Formula	Method	Remark	log10 of an upper bound on the high-pressure rate constant in s⁻¹ at 200 °C	log10 of an upper bound on the high-pressure rate constant in s⁻¹ at 300 °C	log10 of an upper bound on the high-pressure rate constant in s⁻¹ at 400 °C
the gas-phase reaction [GaH2(NEt2)]2 → 2 GaH2(NEt2)	a collision-limit estimate on r2SCAN-D4//PBE0-D3(BJ)	not checked against measurements	-0.1	3.5	6.1